Compound & Space group & System & Functional & Remark & Result \\
\hline
amorphous InGaZnO4 of low density (5.53 g/cm³) & - & Zn atom (neighbours O at 1.94, 1.99, 2.02 and 2.07 Å; H at 1.67 Å; nearest metal Ga at 2.91 Å; 1.67 Å from the defect) at interstitial H (charge 0; as H on metal; nearest metals Zn at 1.7 Å, Zn at 1.7 Å, Ga at 3.0 Å, Zn at 3.3 Å and In at 3.4 Å) & r2SCAN & a learned potential made the glass; the structure isn't a minimum in HSE06; the isotropic part lacks core polarization; this form is never the stable one in HSE06 & isotropic ⁶⁷Zn hyperfine coupling -6.5 MHz; principal ⁶⁷Zn hyperfine value (smallest in size) -14.4 MHz; principal ⁶⁷Zn hyperfine value (middle in size) 16.1 MHz; principal ⁶⁷Zn hyperfine value (largest in size) -21.3 MHz \\
alpha-quartz SiO2 & P3221, trigonal & N_O–N_O center, charge +1, spin 1/2, about C1 symmetry, nucleus: Si with 3 O at 1.58 to 1.61 Å and 1 N at 1.81 Å, 1.81 Å from the atom with the most spin & PBEsol on HSE06 geometries & the isotropic part lacks core polarization & isotropic ²⁹Si hyperfine coupling a 10.4 MHz; axial ²⁹Si hyperfine coupling b (A∥ = a + 2b) -0.67 MHz \\
freestanding HfO2 membrane with (101) faces and 8 cation layers, derived from the polar oIII polymorph (Pca2_1) & - & polar c axis, coverage of 4 H2O per 36 Å² on each face & one-shot HSE06 on r2SCAN+rVV10 orbitals and geometries & not checked against measurements; it may have no barrier to the lower form; some molecules are loosely bound and turn easily; sensitive to the arrangement of H; only metastable; the k-mesh can miss a band edge & electron affinity (from the bulk band edge, polarization's positive face) 0.07 eV; electron affinity (from the bulk band edge, polarization's negative face) 2.32 eV \\
Mo at the (10-12)[1-210] symmetric tilt grain boundary of hcp Ru & - & one Ru atom replaced by solute per 0.69 nm² of GB, 3.4 Å from the boundary plane & r2SCAN & this method missed its lab check & segregation energy from a substitutional site in bulk Ru (negative if bound) -0.08 eV \\
amorphous Si3N4 with 4.3 NH2 and 4.3 NH per nm² & - & Mo(CO)6 adsorbed on a full inhibitor layer of methanesulfonic acid (bound by MeSO3H + NH2* → CH3SO3* + NH3; 3.4 per nm²), less one molecule per cell,, 1.16 nm² cell, gas at 10 Pa & transition-state theory on HSE06-D3(BJ)//r2SCAN+rVV10 & not checked against measurements; one patch of a glass that a learned potential made; the slab has a lower form; with estimated vibrations & log10 of the equilibrium fractional coverage by the intact molecule, ignoring reactions (250 °C) -5.9 \\
Ta 2-mer on clean Si(100) reconstructed p(2×2) with buckled dimers & - & lowest total energy among the structures sampled, no cluster-surface reaction & rev-vdW-DF2 & the same calculation in r2SCAN+rVV10 missed its lab check; may include a change of the surface itself; rests on an intact structure that is metastable against reacting with the surface & binding energy per atom against isolated adatoms (positive if bound) -0.20 eV; energy to detach one atom as an isolated adatom -0.40 eV; energy per atom relative to the bulk metal 1.81 eV; binding energy per atom against free atoms (positive if bound) 6.45 eV \\
zinc-blende Si0.5Ge0.5 & - & Cd_Si, ordered alloy, lowest-energy configuration for each charge state & HSE06 & not checked against measurements & transition level above valence band (-1/-2) 0.56 eV; pressure coefficient of the transition level's height above the valence band (-1/-2) 2 meV/GPa; pressure coefficient of the transition level's depth below the conduction band (-1/-2) -20 meV/GPa \\
the gas-phase dissociative ionization e⁻ + nBuSH → CH2CH2SH + C2H5⁺ + 2 e⁻ & - & parent molecule: 1-butanethiol & r2SCAN-D4//ωB97X-D3(BJ) & not checked against measurements & thermochemical threshold energy at 0 K 11.55 eV \\